r²SCAN+rVV10 gives rhombohedral lithium cadmium vanadium selenide Li3Cd28VSe32 (R3m, #160) an elastic shear modulus of 13 GPa and a Young modulus of 36 GPa. r2SCAN meta-GGA gives rhombohedral scandium rhenium carbide ScReC2 (R3m, #160) an elastic shear modulus of 193 GPa and a Young modulus of 471 GPa.